Q: What does optB88-vdW//rev-vdW-DF2 give for surface-bound NH on the (100) facet of iridium (1.19 nm² surface supercell) (remark: lies above a mixture of thinner and denser layers in rev-vdW-DF2)?
A: The average formation energy per adsorbate with respect to NH3 and H2 gases, 11.8 adsorbates/nm² is 0.34 eV.